Computed values

HfO₂ (Pca2₁), (Ta_Hf–Y_Hf) defect complex, minimum-energy configuration at every charge state by r²SCAN (remark: the supercell may bias an open shell's anisotropy; not checked against measurements) → minimum principal component of the elastic dipole tensor, charge state +1, Fermi level at the valence band maximum (positive for expansion) 3.0 eV, middle principal elastic dipole moment at charge +1, Fermi level at VBM (sign convention: positive expands the crystal) 4.6 eV, largest principal value of the elastic dipole tensor in charge state +1 with the Fermi level at the VBM (positive for lattice expansion) 10.9 eV
HfSiO₄ (I4₁/amd), (Al_Si–Ti_Hf) defect complex, minimum-energy configuration at every charge state by HSE06 (remark: the supercell may bias an open shell's anisotropy; not checked against measurements) → minimum principal component of the elastic dipole tensor, charge state +1, Fermi level at the valence band maximum (positive for expansion) -6.4 eV, middle principal elastic dipole moment at charge +1, Fermi level at VBM (sign convention: positive expands the crystal) -1.2 eV, largest principal value of the elastic dipole tensor in charge state +1 with the Fermi level at the VBM (positive for lattice expansion) 5.3 eV
α-Al₂O₃, (Ga_Al–Hf_Al) defect complex, minimum-energy configuration at every charge state by HSE06 (remark: not checked against measurements) → minimum principal component of the elastic dipole tensor, charge state -1, Fermi level at the valence band maximum (positive for expansion) 23.5 eV, middle principal elastic dipole moment at charge -1, Fermi level at VBM (sign convention: positive expands the crystal) 41.4 eV, largest principal value of the elastic dipole tensor in charge state -1 with the Fermi level at the VBM (positive for lattice expansion) 41.4 eV
rutile SnO2 (P42/mnm), In on Sn's site next to In on Sn's site, in its lowest form at each charge by HSE06 (remark: the pair may not be bound; not checked against measurements) → minimum principal component of the elastic dipole tensor, charge state -2, Fermi level at the valence band maximum (positive for expansion) 12.4 eV, middle principal elastic dipole moment at charge -2, Fermi level at VBM (sign convention: positive expands the crystal) 13.0 eV, largest principal value of the elastic dipole tensor in charge state -2 with the Fermi level at the VBM (positive for lattice expansion) 15.3 eV
α-GaN, (Fe_Ga–V_Ga) defect complex, minimum-energy configuration at every charge state by HSE06 (remark: the spin is unsure; not checked against measurements) → minimum principal component of the elastic dipole tensor, charge state -1, Fermi level at the valence band maximum (positive for expansion) 3.0 eV, middle principal elastic dipole moment at charge -1, Fermi level at VBM (sign convention: positive expands the crystal) 3.6 eV, largest principal value of the elastic dipole tensor in charge state -1 with the Fermi level at the VBM (positive for lattice expansion) 6.6 eV
wurtzite ZnO (P6₃mc), (Na_Zn–Na_Zn) defect complex, minimum-energy configuration at every charge state by HSE06 (remark: the pair may not be bound; not checked against measurements) → minimum principal component of the elastic dipole tensor, charge state -2, Fermi level at the valence band maximum (positive for expansion) 8.5 eV, middle principal elastic dipole moment at charge -2, Fermi level at VBM (sign convention: positive expands the crystal) 10.1 eV, largest principal value of the elastic dipole tensor in charge state -2 with the Fermi level at the VBM (positive for lattice expansion) 10.2 eV
alpha-quartz SiO₂, (Mg_Si–N_O) defect complex, minimum-energy configuration at every charge state by DD-r²SCAN (remark: the supercell may bias an open shell's anisotropy; not checked against measurements) → P_min (q = 0), lowest principal value of the elastic dipole tensor P_ij (P > 0 for expansion) -21.5 eV, middle principal value of the elastic dipole tensor P_ij at q = 0 (positive = expands the crystal) -0.1 eV, largest principal value of the elastic dipole tensor in charge state 0 (positive for lattice expansion) 14.3 eV
Si-I, (Sb_Si–Clᵢ) defect complex, minimum-energy configuration at every charge state by r²SCAN → P_min (q = 0), lowest principal value of the elastic dipole tensor P_ij (P > 0 for expansion) 11.5 eV, middle principal value of the elastic dipole tensor P_ij at q = 0 (positive = expands the crystal) 12.7 eV, largest principal value of the elastic dipole tensor in charge state 0 (positive for lattice expansion) 29.4 eV
bixbyite Y₂O₃, (Al_Y–Zr_Y) defect complex, minimum-energy configuration at every charge state by DD-r²SCAN (remark: the supercell may bias an open shell's anisotropy; unreliable, as a carrier is only weakly bound; not checked against measurements) → P_min (q = 0), lowest principal value of the elastic dipole tensor P_ij (P > 0 for expansion) -22.6 eV, middle principal value of the elastic dipole tensor P_ij at q = 0 (positive = expands the crystal) -11.5 eV, largest principal value of the elastic dipole tensor in charge state 0 (positive for lattice expansion) -6.1 eV
w-AlN, (Ge_Al–Mg_Al) defect complex, minimum-energy configuration at every charge state by DD-r²SCAN (remark: not checked against measurements) → minimum principal component of the elastic dipole tensor, charge state +1, Fermi level at the valence band maximum (positive for expansion) 5.9 eV, middle principal elastic dipole moment at charge +1, Fermi level at VBM (sign convention: positive expands the crystal) 6.2 eV, largest principal value of the elastic dipole tensor in charge state +1 with the Fermi level at the VBM (positive for lattice expansion) 11.0 eV
3C-SiC (F4̄3m), (Al_Si–B_C) defect complex, minimum-energy configuration at every charge state by HSE06 (remark: the pair may not be bound; not checked against measurements) → minimum principal component of the elastic dipole tensor, charge state -2, Fermi level at the valence band maximum (positive for expansion) 12.8 eV, middle principal elastic dipole moment at charge -2, Fermi level at VBM (sign convention: positive expands the crystal) 13.7 eV, largest principal value of the elastic dipole tensor in charge state -2 with the Fermi level at the VBM (positive for lattice expansion) 13.7 eV
diamond-cubic Ge, (As_Ge–As_Ge) defect complex, minimum-energy configuration at every charge state by r²SCAN → P_min (q = 0), lowest principal value of the elastic dipole tensor P_ij (P > 0 for expansion) 0.7 eV, middle principal value of the elastic dipole tensor P_ij at q = 0 (positive = expands the crystal) 0.7 eV, largest principal value of the elastic dipole tensor in charge state 0 (positive for lattice expansion) 7.3 eV
bixbyite In₂O₃ (Ia3̄), (N_O–Zn_In) defect complex, minimum-energy configuration at every charge state by HSE06 (remark: the supercell may bias an open shell's anisotropy; not checked against measurements) → minimum principal component of the elastic dipole tensor, charge state +2, Fermi level at the valence band maximum (positive for expansion) 1.4 eV, middle principal elastic dipole moment at charge +2, Fermi level at VBM (sign convention: positive expands the crystal) 6.1 eV, largest principal value of the elastic dipole tensor in charge state +2 with the Fermi level at the VBM (positive for lattice expansion) 9.4 eV
cubic InP (F4̄3m), (Cd_In–V_P) defect complex, minimum-energy configuration at every charge state by DD-r²SCAN → minimum principal component of the elastic dipole tensor, charge state +2, Fermi level at the valence band maximum (positive for expansion) 8.3 eV, middle principal elastic dipole moment at charge +2, Fermi level at VBM (sign convention: positive expands the crystal) 11.0 eV, largest principal value of the elastic dipole tensor in charge state +2 with the Fermi level at the VBM (positive for lattice expansion) 11.0 eV
monoclinic ZrO₂ (P2₁/c), (Cl_O–La_Zr) defect complex, minimum-energy configuration at every charge state by DD-r²SCAN (remark: not checked against measurements) → minimum principal component of the elastic dipole tensor, charge state +2, Fermi level at the valence band maximum (positive for expansion) 16.2 eV, middle principal elastic dipole moment at charge +2, Fermi level at VBM (sign convention: positive expands the crystal) 29.6 eV, largest principal value of the elastic dipole tensor in charge state +2 with the Fermi level at the VBM (positive for lattice expansion) 32.0 eV
zircon (ZrSiO₄), (Y_Zr–Hᵢ) defect complex, minimum-energy configuration at every charge state by DD-r²SCAN (remark: not checked against measurements) → P_min (q = 0), lowest principal value of the elastic dipole tensor P_ij (P > 0 for expansion) 11.4 eV, middle principal value of the elastic dipole tensor P_ij at q = 0 (positive = expands the crystal) 13.2 eV, largest principal value of the elastic dipole tensor in charge state 0 (positive for lattice expansion) 18.0 eV
β-Ga₂O₃, (Hf_Ga–Oᵢ) defect complex, minimum-energy configuration at every charge state by r²SCAN (remark: not checked against measurements) → minimum principal component of the elastic dipole tensor, charge state +1, Fermi level at the valence band maximum (positive for expansion) 13.3 eV, middle principal elastic dipole moment at charge +1, Fermi level at VBM (sign convention: positive expands the crystal) 17.3 eV, largest principal value of the elastic dipole tensor in charge state +1 with the Fermi level at the VBM (positive for lattice expansion) 19.7 eV
sinoite (Si₂N₂O), (N_O–Hᵢ) defect complex, minimum-energy configuration at every charge state by HSE06 (remark: the pair may not be bound; not checked against measurements) → minimum principal component of the elastic dipole tensor, charge state -2, Fermi level at the valence band maximum (positive for expansion) 3.5 eV, middle principal elastic dipole moment at charge -2, Fermi level at VBM (sign convention: positive expands the crystal) 7.5 eV, largest principal value of the elastic dipole tensor in charge state -2 with the Fermi level at the VBM (positive for lattice expansion) 20.9 eV
HfZrO4 (Pc), Y on Zr's site next to Y on Zr's site, an ordered alloy, in its lowest form at each charge by HSE06 (remark: the pair may not be bound; not checked against measurements) → minimum principal component of the elastic dipole tensor, charge state -2, Fermi level at the valence band maximum (positive for expansion) 11.8 eV, middle principal elastic dipole moment at charge -2, Fermi level at VBM (sign convention: positive expands the crystal) 22.5 eV, largest principal value of the elastic dipole tensor in charge state -2 with the Fermi level at the VBM (positive for lattice expansion) 23.8 eV